Calculated properties

Calculations on orthorhombic As₂Nd₃Se (space group Immm) with r²SCAN (remark: 4f moments left out) yield a total magnetic moment per atom of 0.00 μB/atom. With r²SCAN, we obtain for a (001) slab of tetragonal In₂O₅Si (space group I4₁/amd) an ionization potential of 7.52 eV.